Computed values

calcium difluoride [Fm-3m, No. 225], Ag interstitial defect (Ag_i), minimum-energy geometry along the jump path | HSE (remark: depends on the cell's size; not checked against measurements) | triply degenerate eigenvalue of the elastic dipole tensor (q = +1, EF = Ev, > 0 for dilatation of the crystal) 9.2 eV
RuAl(110) slab, Al/Ru-terminated, with adsorbed atomic Cl | RPBE//rev-vdW-DF2 (remark: the same calculation in rev-vdW-DF2 missed its lab check) | ΔE_ads (negative for stable adsorption) -3.13 eV | formation energy w.r.t. HCl(g) + H2(g) -0.93 eV
reaction RhCp(CO)2* + O* → RhCp(CO)* + CO2* on Rh(100) | r2SCAN+rVV10//rev-vdW-DF2 (remark: this method puts whole depositions too far uphill; an adsorbate's ring lies on the surface, and has nearly left its metal; a ligand is bound by another atom than usual) | reaction energy for separately adsorbed reactants and products 0.18 eV
bare Re(0001), Si atom (in C3H9Si; bonded to 3 C, and to 3 Re of the surface) of the adsorbed product of the step SiMe3(NMe2) → SiMe3* + NMe2*, coverage 0.95 per nm² | r2SCAN ΔSCF on r2SCAN+rVV10 geometries (remark: its lab check passed, but had no case like this; the product may have lower forms) | Si 2p3/2 core-level binding energy relative to EF (calibrated against one experimental peak) 99.82 eV
β-ZrF4 (-111) facet, ligand transfer F* + HCOOH → HCOO* + HF, which hands HCOO to a top Zr atom (originally bonded to 6 F), surface area of 1.80 nm² per cell | RPBE//r2SCAN+rVV10 (remark: not checked against measurements) | reactant adsorption energy before reaction (negative means binding) -0.20 eV | reaction energy from the separated reactants to the adsorbed products, before desorption 0.90 eV | reaction energy from the separated reactants to the separated products, in the surface's lowest form found 0.72 eV
zircon (ZrSiO4), oxygen divacancy (Vac_O–Vac_O), charge -3, spin 1/2, about C1 symmetry, nucleus: Zr with 6 O at 2.20 to 2.68 Å and 1 Zr at 3.09 Å, with the most spin | DD-PBE0 on HSE06 geometries | atomic spin population (Voronoi partitioning) 0.566 electrons
IGZO [R3m, No. 160], F on the O site (F_O), ordered structural model, O site with 1 Ga and 3 Zn nearest neighbors, q = +1 | r2SCAN + T-matrix (remark: not checked against measurements; the defect's scattering is probably a little low; a charged defect's resonance can depend on the cell's size; the real, disordered material conducts heat much less well) | lowest phonon scattering resonance frequency (sharp or broad) from phase-shift analysis 2.3 THz
isolated Pt adatom on Ag(111) under 3% biaxial tensile strain | GGA-PBEsol (remark: the same calculation in r2SCAN+rVV10 missed its lab check on metal adatoms) | adatom binding energy relative to the free atom (negative = bound) -4.331 eV
monoclinic gallium sesquioxide, Al–Li defect pair (Al_Ga–Li_Ga), charge -1, spin 1/2, on the Ga site with 4 O at a mean 1.84 Å and the Ga site with 6 O at a mean 2.00 Å, about C1 symmetry, nucleus: Al with 6 O at 1.78 to 2.05 Å, part of the defect, 4.31 Å from the atom with the most spin | HSE (remark: the isotropic part lacks core polarization) | isotropic ²⁷Al HFCC -0.61 MHz | ²⁷Al dipolar hyperfine coupling b (A∥ = a_iso + 2b) 0.25 MHz
γ-indium(II) selenide, Sn on the Se site (Sn_Se), 3a site, CN = 3 (In), d_avg = 2.65 Å | HSE | r_min(Sn–Se), charge state q = +2 2.82 angstrom | displacement of Sn from the lattice site in charge state +2 2.63 angstrom
elemental silicon, S–N defect pair (S_Si–N_i), charge 0, spin 1/2, about Cs symmetry, nucleus: Si with 1 S at 2.30 Å and 3 Si at 2.34 to 2.35 Å, 3.9 Å from the atom with the most spin | r2SCAN on HSE06 geometries (remark: the cell is far too small for this state) | atomic spin population (Voronoi partitioning) 0.072 electrons
additional yttrium atom in the amorphous Zr2Al2O7 matrix, defect charge +3, EF at mid-gap, mean over cells (lowest-energy site in each) | r²SCAN (remark: not checked against measurements; a learned potential made the glass) | insertion energy relative to bulk Y -4.58 eV | formation energy with μ_Y set to the energy of an isolated Y atom -8.69 eV
gas-phase proton-transfer reaction In(CH3O)F2 + CH3OH → In(CH3O)2F + HF | collision-limit rate theory on ωB97M-V//ωB97X-D3(BJ) (remark: this method missed its lab check on rates; no saddle was found, and the real rate may be far lower) | log10 of an upper limit on the reaction probability per collision at 100 °C in the high-pressure limit -5.2 | log10 of an upper limit on the reaction probability per collision at 200 °C in the high-pressure limit -4.4 | log10 of an upper limit on the reaction probability per collision at 300 °C in the high-pressure limit -3.9 | log10 of an upper limit on the reaction probability per collision at 400 °C in the high-pressure limit -3.6
α-cristobalite SiO2(101) with 4.9 single silanols per nm², reaction O-SiHCl2* + H2 → O-SiH2Cl* + HCl (co-reactant's ligand exchange; following O-H* + SiHCl3 → O-SiHCl2* + HCl; the grafted Si is bonded to one O of the surface), 1.63 nm² cell | HSE06-D3(BJ)//r2SCAN+rVV10 with a ωB97M-V cluster correction (remark: not checked against measurements) | E_ads before reaction (negative = bound) -0.07 eV | net energy change from isolated reactants to isolated products 1.00 eV | reaction energy from isolated reactants to adsorbed products (before desorption) 0.81 eV | energy cost of releasing the product molecule from the surface into the gas phase 0.19 eV
B3-type AlN with cation-site occupancies of 25% Be and 25% Ge, fully relaxed Al24Be12Ge12N48 supercell, one special quasi-random structure | r2SCAN+rVV10 | cell volume divided by the number of cation sites 19.75 Å³
carbon [Fd-3m, No. 227], Si–C defect pair (Si_C–C_i), charge +1, spin 1/2, about Cs symmetry, nucleus: C with 4 C at 1.48 to 1.58 Å, 2.18 Å from the atom with the most spin, mean of 2 alike | HSE | ¹³C isotropic hyperfine parameter a_iso 27.2 MHz | anisotropic ¹³C HFC A_aniso (A∥ = A_iso + 2A_aniso) 2.56 MHz | atomic spin population (Voronoi partitioning) 0.020 electrons | site-projected net spin of s character (PAW sphere) 0.004 electrons | p-projected spin magnetization within the atom's PAW sphere 0.009 electrons